1. GaAl₄P₂As₃ (Imm2): GGA-PBEsol volume per atom 21.8 Å^3/atom
2. BaMnRhP₂(100) (I4̄m2), t_film = 3.9 Å: SOGGA (remark: doubtful: it includes the strain energy of another functional's geometry) E_surf 1.42 J/m²
3. hexagonal Ni₃In: BEEF-vdW electronic density of states near the Fermi level (within about 0.2 eV) 1.081 states/eV per atom, spin polarization ratio near the Fermi energy -42.87 %, maximum spin magnetic moment on a single atom 0.172 Bohr magnetons
4. RuPdGa₂ (Fm3̄m): HSE electronic density of states near the Fermi level (within about 0.4 eV) 0.326 states/eV per atom
5. RhPd8 (I4/mmm): AM05 electronic density of states near the Fermi level (within about 0.4 eV) 1.820 states/eV per atom
6. SrCu₃O₄ (Cmmm), In substitutional on Cu (site 1 of 2), 1-in-12 replacement: GGA-PBEsol lattice parameter a 5.506 Å, length of lattice vector b 10.92 Å, cell parameter along the c axis 3.555 Å, average of the 4 shortest interatomic distances from the doping site 2.139 Å, lattice volume change on a per-atom basis 1.636 %
7. melilite-type Ba₂FeGe₂O₇: HSE (remark: doubtful) computed widest gap in the density of states around EF 2.281 eV
8. Hf₆PtSe₂(101̄0) (P6̄2m), t_film = 19.2 Å: HISS electronic density of states near the Fermi level (within about 0.2 eV) 0.454 states/eV per atom
9. Ba₃AuAg₃(001) (C2/m), t_film = 15.9 Å: HSE electronic density of states near the Fermi level (within about 0.2 eV) 0.463 states/eV per atom
10. Mo₂RuTe₄ (P1̄): SCAN+rVV10 computed Eg (direct) 0.216 eV
11. strontium peroxide(010) (Immm), t_film = 10.9 Å: HSE computed Eg (direct) 3.136 eV
12. KTaN₂(110) (I4̄2d), t_film = 4.1 Å: r²SCAN conduction band minimum below the vacuum level 2.56 eV
13. Sn₂Si₄C₃Ge₃ (P1), neutral Si vacancy (site 4 of 4), calculated in a cell of 24 atoms: LDA electronic density of states near the Fermi level (within about 0.4 eV) 0.175 states/eV per atom
14. In2Ga6P7As (Cm), neutral P-on-Ga antisite (site 4 of 4), 32-atom cell, from the pure elements: MACE-MPA-0+D3(BJ) (machine-learned potential) formation energy E_f 2.22 eV
15. Ga4AlAs5 (Cm), (010) surface, 4.0 Å film: HSE06@PBE computed Eg (direct) 2.479 eV [experiment: Al0.2Ga0.8As (alloy, F-43m): band gap 1.76 eV (film, low temperature, -400 mV bias, photocurrent onset)]
16. Hf₂ZrNi(110) (P4/mmm), t_film = 6.7 Å: HSE12 WF 3.74 eV